Within GGA-PBEsol, SnCdK2S4 in C2, monoclinic (uniaxial strain ε = -0.8% along [010]) is found to have a minimum optical phonon frequency ω_min at the Γ point (imaginary modes negative) of 57.89 1/cm, a direction-averaged optical dielectric constant of 4.718 and a long-wavelength refractive index n∞ averaged over polarisation directions of 2.172.